Computed values

1. tetragonal Ca2 Sn5 Te8 [P4/mmm], (101) face: r²SCAN (remark: perhaps lowered by a distortion) specific surface energy 0.22 J/m²